Calculated properties

aluminium oxide (R-3, #148) (+1.6% (0001) biaxial strain) was studied in rigid-ion Morse (force field), where its total energy per atom referenced to zero strain equals 8.399 meV per atom and its ⟨σ∥⟩ (tension positive) equals 9.513 GPa.
Within DFT-LDA, RhMn3N (Pm-3m, #221) (remark: without LO-TO splitting) is found to have a maximum zone-center phonon frequency (no LO-TO splitting) of 620 1/cm.
When VO2 (P42/mnm) is measured, a = 4.549 Å (tetragonal) and the density is 4.67 g/cm³ (rutile). Within GGA-PBE, rutile VO2 (P42/mnm) is found to have a lattice constant a of 4.589 Å, a c lattice constant of 2.843 Å, a density ρ of 4.600 g/cm3 and a mean distance to the closest neighbouring atom of 1.925 Å.
CuAu-ordered In0.5Ga0.5Sb was studied in MACE-MPA-0 (machine-learned potential), where its aggregate shear-wave velocity VS equals 1.972 km s⁻¹ and its Debye temperature ΘD from the average sound velocity equals 204.7 K.
VZrHfN3 (P3m1, #156) was studied in GGA-PBE (remark: doubtful), where its DOS near EF (about ±0.4 eV) equals 0.517 states/eV per atom.
BiGaRu3Y (P-6m2, #187) was studied in GGA-PBE (remark: doubtful), where its net spin moment equals 0.00 μB/atom.
Within WC, Hg2BaAs2 (I4/mmm, #139) is found to have a ΔHf of -0.58 eV atom⁻¹.
ordered SrZr0.5Ti0.5O3 (I4/m, #87) (ε = +1% along [001], all other strain components zero) was studied in GGA-PBEsol (remark: without LO-TO splitting), where its maximum zone-center phonon frequency (no LO-TO splitting) equals 794 1/cm.
A 2D sheet of antimony(III) sulfide was studied in DFT-LDA (remark: without LO-TO splitting), where its maximum zone-center phonon frequency (no LO-TO splitting) equals 298 1/cm.
Within PET-OMat-S+D3(BJ) (machine-learned potential), SnHfS4 (P3m1, #156) is found to have an atomic volume of 22.2 Å³/atom.
Within PBEsol+D3(BJ), lutetium trifluoride (P-3m1, #164) (+3% shear deformation between [1-100] and [11-20]) is found to have a total energy per atom referenced to zero strain of 2.307 meV per atom and a shear stress of 1.847 GPa.
FeCa3N3 (P63/m, #176) (+1% (0001) biaxial strain) was studied in AM05, where its net spin moment equals 0.00 μB/atom.
LaTeCl (P4/nmm, #129) (ε = -3.6% along [110], all other strain components zero) was studied in PBE0, where its computed energy band gap equals 1.65 eV.
Within PET-OMAD-S (machine-learned potential), V2Ta2C3Si (R3m, #160) (remark: without LO-TO splitting) is found to have a maximum zone-center phonon frequency (no LO-TO splitting) of 692 1/cm.
Within PBEsol+D3(BJ), BaZnSbF (P4/nmm) is found to have a computed energy band gap of 0.00 eV.
Within SevenNet-l3i5 (machine-learned potential), ordered Sc0.8In0.2N (C2/m, #12) is found to have a softest optical mode frequency at q = 0 (negative if unstable) of 131.2 1/cm.